First-principles data

ωB97M-V without VV10//ωB97X-D3(BJ) run on gaseous MoO2Cl(OMe), name: chloro(methoxo)dioxomolybdenum finished: permanent electric dipole moment = 3.51 D
r2SCAN run on amorphous In-Ga-Zn-O (In:Ga:Zn = 3:1:2), In atom (bonded to 5 O; 3.57 Å from the defect) at an O vacancy holding one H (charge +1; as H on metal; the missing O was bonded to 2 In, 1 Ga and 1 Zn; nearest metals Zn at 2.0 Å, In at 2.1 Å, Ga at 2.3 Å, In at 2.5 Å and Zn at 3.2 Å) (remark: not checked against measurements; a learned potential made the glass; without the cell's charged background, about 0.2 eV higher per unit of positive charge; with the core hole its sign may differ) finished: initial-state ΔBE(In 1s) vs. the In mean in the defect-free film = 0.55 eV, initial-state In 1s core-level binding energy shift relative to the same atom in the defect-free structure = 0.14 eV
TASK on r2SCAN geometries run on heavily strontium-doped ZnO (P63mc, 6.25% of the zinc replaced, 2.6×10²¹ dopant atoms/cm³), periodic neutral impurities, r2SCAN lattice of the undoped host, spin-orbit coupling neglected (remark: not checked against measurements) finished: zone-folding-corrected conduction-band group velocity relative to the undoped band's, at the Fermi level that one electron per dopant would give = 1.02, unfolded CB spectral weight at E_F assuming 1 e⁻ per dopant = 87 %, fraction of conduction-band weight on strontium at the level one electron per dopant would fill to = 1.0 %, replaced-atom character of the undoped conduction band at the energy corresponding to a filling of one electron per dopant = 2.7 %
r2SCAN+rVV10 run on α-cristobalite SiO2(101) surface with 4.9 single silanol groups per nm², band of the bend of OH bonded to Ru and Si (one mode per cell) at the reacting site after the step O-H* + RuCp2 → O-Ru(C5H5)* + CpH, 1.6 nm² surface cell (remark: not checked against measurements; the product may have lower forms) finished: integrated IR absorption intensity per cell, polarised along the surface normal = 5.9 km/mol
ωB97M-V//r2SCAN+rVV10 run on GaF3(01-12) with a single extra GaF3 formula unit, reaction Ga* + 3 F* + HCl(g) → GaF2Cl(g) + HF(g) at the added Ga atom (originally bonded to 6 F), 2.01 nm² supercell (remark: r2SCAN+rVV10 missed its lab check on which materials etch) finished: net reaction energy per atom removed = 2.37 eV
r2SCAN-D4/SMD//B3LYP-D4 run on wet-etch step in which aqueous OH⁻ breaks the Ge-H bond of SiGe (modeled as the cluster Ge(SiH3)F2-H), 3 additional explicit waters, etchant concentration 1 mol/L, associative mechanism, alternative to the lowest-energy path located (remark: this method missed its lab check; rough, as a constrained structure stands in for a saddle; ωB97M-V's barriers for Ge and SiGe are far above those from measured etch rates) finished: overall free-energy barrier ΔG‡ (25 °C, largest climb from the reactants or any earlier minimum) = 113.8 kJ/mol
r2SCAN ΔSCF on r2SCAN+rVV10 geometries run on gaseous tris(diethylamido)aluminium (Al(NEt2)3), C atom (bonded to 3 H and C; one of 6 alike), molecule in vacuo (remark: its lab check passed, but lacked some of these elements) finished: binding energy E_b of the carbon 1s level with respect to the vacuum level on a scale anchored to one measured peak = 290.09 eV, ΔBE(C 1s) vs. gas-phase CH4 (reference C bonded to 4 H) = -0.75 eV, initial-state contribution to the C 1s core-level shift relative to C bonded to 4 H in gas-phase CH4 = 0.09 eV, electronic relaxation part of the carbon 1s XPS shift, referenced to C attached to 4 H in CH4 vapour = -0.84 eV
LDA + Kubo-Greenwood on PBEsol geometries run on non-crystalline RuSi, melt-quenched, static structure (remark: the same calculation in r2SCAN missed its lab check on glasses; the true value may be far higher, owing to localization; a learned potential made the glass) finished: ρ_res = 364 μΩ·cm
HSE06 ΔSCF on r2SCAN+rVV10 geometries run on α-Al2O3 (0001) (hydroxylated, bridging OH: 15.3 nm⁻²), Cl atom (bonded to B; accepting 2 H bonds from O; one of 3 alike) of intact adsorbed BCl3, surface concentration Γ = 0.73 nm⁻² (remark: its lab check passed, but had no case like this; a bond of the surface opens) finished: E_B(Cl 2p3/2) (adsorbate-free surface E_vac = 0, calibrated to one experimental line) = 203.50 eV
harmonic transition-state theory on optB88-vdW//rev-vdW-DF2 run on the reaction Al(C2H5)2(EtCp)* → Al(C2H5)2* + (EtCp)* on Al/Ir-terminated IrAl(110) (remark: the same calculation in rev-vdW-DF2 missed its lab check on barriers) finished: 200 °C forward rate constant, log10(k/s⁻¹) = 6.5, 300 °C forward rate constant, log10(k/s⁻¹) = 7.8, 400 °C forward rate constant, log10(k/s⁻¹) = 8.6, log10 of the reverse rate constant in s⁻¹ at 300 °C, per site at unit coverages = 6.8, log10 of the reaction probability per gas-surface collision at 300 °C = 0.0
ωB97M-V//ωB97X-D3(BJ) run on gaseous InCl3(PMe3), name: trichloro(trimethylphosphine)indium (remark: not checked against measurements) finished: vertical ionization energy = 9.96 eV, adiabatic ionisation energy (cation relaxes to weakly associated fragments) = 8.86 eV, EA_adiab = 1.33 eV, first VDE of the corresponding monoanion = 2.71 eV
rev-vdW-DF2//r2SCAN+rVV10 run on amorphous Si3N4 film surface with NH2 and NH site densities of 4.3 and 4.3 nm⁻², respectively, reaction N-H* + Ru(tmm)(CO)3 → N-Ru(CO)3(tmm·H)* (Ru(tmm)(CO)3 = tricarbonyl(trimethylenemethane)ruthenium) at a full inhibitor layer of benzenethiol (bound by PhSH + NH2* → C6H5S* + NH3; 3.4 per nm²), surface cell area 1.16 nm² (remark: not checked against measurements; from a constrained structure, not a true saddle; its edge-sharing tetrahedra may be unusually reactive; one patch of a glass that a learned potential made; the slab has a lower form) finished: transition-state energy referenced to the reactants at infinite separation = 3.53 eV, activation energy E_a referenced to the adsorbed state = 3.95 eV, ΔE_TS, inhibited minus uninhibited surface, each at its best site = 3.14 eV
B2GP-PLYP-D3(BJ)//ωB97X-D3(BJ) run on gaseous Zn(SiMe3)2, name: bis(trimethylsilyl)zinc (remark: not checked against measurements) finished: vertical ionization energy = 7.35 eV, adiabatic ionization energy (AIE) = 6.78 eV, EA_adiab = 0.05 eV, first VDE of the corresponding monoanion = 0.64 eV
r2SCAN+rVV10 on rev-vdW-DF2 geometries run on unmodified Cu2O (111) surface, ordered monolayer of the thiol C4H10S (R-SH → RS* + H*, R = butyl, H* on a surface anion), areal density 3.23 nm⁻², 1-molecule supercell (remark: not checked against measurements; a non-stoichiometric surface may be more stable; includes a rearrangement of the surface) finished: grafting energy per molecule from the vapour onto the ungrafted surface (favourable when negative) = -2.18 eV
rev-vdW-DF2//r2SCAN+rVV10 run on (111)-oriented bixbyite In2O3 with 10.1 oxygen atoms per nm² of its clean surface exchanged for fluorine at 2 F per O, removal of one surface atom as InF3(g), 1.78 nm² supercell (remark: not checked against measurements; a rebuilt layer, which a real surface needn't reach; an upper bound) finished: minimum removal energy over the sites sampled, any ligands coming from the surface = 2.86 eV
HSE06 run on Si monovacancy near the interface between Si3N4 and Si(001), 9.3 Å into Si from interface 2, 4-fold Si-coordinated site (remark: one site in one model) finished: net spin moment of the cell at charge -2 = 0.00 μ_B, closest Si–Si distance across the vacancy at charge -2 = 2.60 Å
RPBE//rev-vdW-DF2 run on ruthenium (0001) substrate carrying an adsorbed layer of atomic iodine, supercell area of 1.02 nm² finished: E_f per adsorbate at 6.9 nm⁻² (average, referenced to I2(g)) = -1.50 eV, E_f per adsorbate at 7.9 nm⁻² (average, referenced to I2(g)) = -1.16 eV, E_f per adsorbate at 8.8 nm⁻² (average, referenced to I2(g)) = -0.90 eV
PBEsol + transition-state theory with r2SCAN vibrations run on tetragonal Al3Hf [#139], aluminum vacancy defect (Vac_Al), Strukturbericht D0_22 (remark: the same calculation in r2SCAN missed its lab check on diffusion in compounds) finished: base-10 logarithm of the c-axis defect diffusivity in cm²/s at 300 °C = -11.2
ωB97M(2)//PBE0-D3(BJ) run on gas-phase reaction SnHEt3 → SnEt3 + H finished: bond dissociation energy at 298 K (as an enthalpy) = 318.4 kJ/mol
LDA run on tetragonal (P42/nmc) Hf0.5Zr0.5O2 with Ce on 6.25% of the cation sites, clamped to the polar phase's (111) plane at +3% biaxial strain, in its own lowest orientation, one quasi-random Hf15Zr15Ce2O64 cell (remark: the same calculation in r2SCAN+rVV10 missed its lab check; the tetragonal cell is distorted, and is tetragonal only on average) finished: mean static dielectric constant at fixed strain = 27.2, clamped out-of-plane static dielectric constant, with the fourfold axis tilted about 55° from the normal = 24.2, smallest principal component of the clamped static dielectric tensor = 20.9, intermediate principal static κ at fixed strain = 28.5, greatest principal value of the static relative permittivity tensor at zero strain change = 32.3
r2SCAN+rVV10 run on adsorbed SiCl4 on bare Pt(111), molecular adsorbate, areal density 0.94 nm⁻² (remark: partly dissociated, with a bond stretched by over 18%; at best metastable, as a reacted form is lower in r2SCAN+rVV10) finished: shortest Cl-Pt bond length between adsorbate and surface = 2.37 Å, shortest Si-Pt bond length between adsorbate and surface = 2.28 Å, largest Si-Cl bond length change, adsorbed minus free molecule = 0.397 Å
r2SCAN run on O on N's site in a stack of amorphous HfO2 between TiN(001) electrodes, at interface 1 in the electrode's terminating plane, bound to 5 Ti, defect density 8.6×10¹³ per cm² (remark: one site in one model; only its sign was checked against measurements) finished: ΔΦ_B,n (> 0 when the effective work function increases) = -0.04 eV
rev-vdW-DF2//r2SCAN+rVV10 run on clean Cu(111), methanethiol adsorbed, surface cell area 0.88 nm² (remark: this method missed its lab check on desorption) finished: molecular E_ads, negative for exothermic adsorption = -0.69 eV
ωB97X-D3(BJ) run on gaseous GaH2(OMe), name: dihydrido(methoxo)gallium finished: distance from central Ga to ligand H = 1.561 Å, distance between Ga and O = 1.782 Å, angle between two Ga–H bonds = 129 °, H-Ga-O bond angle (min.) = 115 °, largest H–Ga–O bond angle = 116 °